Computed values

Calculations on triclinic Ba1 La7 Mg5 Nb3 O24 [P1, #1] with HSE06 hybrid DFT yield a calculated band gap with spin-orbit coupling of 4.71 eV.
Calculations on rhombohedral Cu2 Ni15 Sc2 [R-3m, #166] with r2SCAN meta-GGA yield a quadrupole coupling size (Cu) of 11.6 MHz and a highest NQR line (Cu) of 5.79 MHz.